Simulation summary

- SrGe2Bi (P4/mmm): LAK density of states N(E) averaged over approximately EF ± 0.2 eV 0.588 states/eV per atom
- intermetallic Pt4Hg (R-3m): HSE06 density of states N(E) averaged over approximately EF ± 0.2 eV 0.878 states/eV per atom
- intermetallic ScPd2Zn3 (P4mm): rVV10 density of states N(E) averaged over approximately EF ± 0.2 eV 0.424 states/eV per atom
- YSb (yttrium monoantimonide) (P63/mmc): LDA (remark: doubtful) density of states N(E) averaged over approximately EF ± 0.2 eV 0.296 states/eV per atom, average Fermi velocity 4.626 10⁵ m/s
- Ni2AuCd (P4/mmm), -1% uniaxial strain along [100]: PBEsol density of states N(E) averaged over approximately EF ± 0.2 eV 1.036 states/eV per atom, average Fermi velocity 2.784 10⁵ m/s, energy relative to the unstrained structure 0.483 meV atom⁻¹, uniaxial stress (tension positive) -0.789 GPa
- intermetallic CoNi3Cu2Sn2 (Fmmm), under 6 GPa: SCAN+rVV10 density of states N(E) averaged over approximately EF ± 0.2 eV 0.401 states/eV per atom
- intermetallic HgNi (Pm-3m), (001) biaxial strain, ε = -0.75%: LDA density of states N(E) averaged over approximately EF ± 0.2 eV 0.621 states/eV per atom, average Fermi velocity 5.382 10⁵ m/s
- RuNi (P3m1): LDA density of states N(E) averaged over approximately EF ± 0.2 eV 1.512 states/eV per atom
- calcium antimonide Ca2Sb (P4/nmm), at the lattice parameters of Y2Sb: r2SCAN density of states N(E) averaged over approximately EF ± 0.2 eV 1.001 states/eV per atom, free-carrier plasma energy averaged over all directions 1.703 eV, intraband plasma frequency ωp (E ∥ ab) 1.839 eV, intraband plasma frequency ωp (E ∥ c) 1.392 eV, ρ × λ (directional average) 24.80 10⁻¹⁶ Ω m², ab-plane ρ × λ 21.34 10⁻¹⁶ Ω m²
- PdIn (Pm-3m), +0.8% uniaxial strain along [110]: HSE06 density of states N(E) averaged over approximately EF ± 0.2 eV 0.265 states/eV per atom, average Fermi velocity 12.98 10⁵ m/s, energy relative to the unstrained structure 0.557 meV atom⁻¹, uniaxial stress (tension positive) 1.103 GPa
- strontium palladium antimonide SrPdSb (P-6m2): HSE06 density of states N(E) averaged over approximately EF ± 0.2 eV 0.490 states/eV per atom, average Fermi velocity 6.039 10⁵ m/s
- intermetallic TaMo5 (P2/m): r2SCAN-L density of states N(E) averaged over approximately EF ± 0.2 eV 0.512 states/eV per atom